{"formula": "Sr3CaNb4Si2O14", "sg": "#4", "xc": "DD-RSH-CAM with spin-orbit coupling", "calculated smallest vertical gap relative to the band gap E_g, both from DD-RSH-CAM [eV]": 0.05}
{"formula": "La3PaO7", "sg": "#63", "xc": "HSE06", "magnetization M [μ_B/atom]": 0.00}
{"formula": "Ti5NbN4", "sg": "#47", "xc": "a learned potential, on a structure that the potential relaxed and DFT didn't", "MLIP-relaxed volume (no DFT relaxation) [Å3/atom]": 11.40, "MLIP formation energy (MLIP-relaxed structure, no DFT relaxation) [eV atom⁻¹]": -1.468, "ML-potential decomposition energy (negative if stable, structure relaxed by the potential and not by DFT) [meV/atom]": 43}
{"formula": "CoCu2Ga7", "sg": "#128", "case": "(001) surface plane, no spin", "xc": "r²SCAN", "surface formation energy [J/m2]": 0.83}
{"formula": "Ca3NiP2", "sg": "#62", "xc": "r²SCAN", "calculated density [g/cm^3]": 3.11, "energy relative to competing phases [meV/atom]": 34, "crystal binding energy relative to isolated atoms [eV atom⁻¹]": 4.02, "density of states at the Fermi energy [per eV per atom]": 0.12}
{"formula": "BaSc2Se4", "sg": "#62", "xc": "r²SCAN+rVV10", "volume [Å3/atom]": 25.7}
{"formula": "NaCa2ScSb2N6", "sg": "#12", "xc": "r²SCAN+rVV10", "shear modulus [GPa]": 106, "Young modulus [GPa]": 258}
{"formula": "Ta12InGa3SnC8", "sg": "#156", "xc": "r²SCAN", "area-averaged γ of the equilibrium crystal shape (ECS) [J/m2]": 1.17, "relative area of the most exposed facet family in the Wulff construction [%]": 60, "Wulff shape flatness": 2.79, "elongation of the equilibrium morphology": 1, "ECS sphericity": 0.73, "formation energy ΔE_f for a 5 nm crystallite [eV atom⁻¹]": -0.414}
{"formula": "Cd2GeI6", "sg": "#164", "xc": "r²SCAN+D4", "bulk modulus [GPa]": 16}
{"formula": "ScAlO3", "sg": "#161", "xc": "r²SCAN", "magnetization M [μ_B/atom]": 0.00}
{"formula": "Mg8TcSn7Sb16", "sg": "#81", "case": "(100) surface plane", "xc": "r²SCAN+rVV10", "surface formation energy [J/m2]": 0.60}
{"formula": "Cd2GeSiP4", "sg": "#82", "xc": "DD-r²SCANH with spin-orbit coupling", "calculated bandgap energy [eV]": 2.10}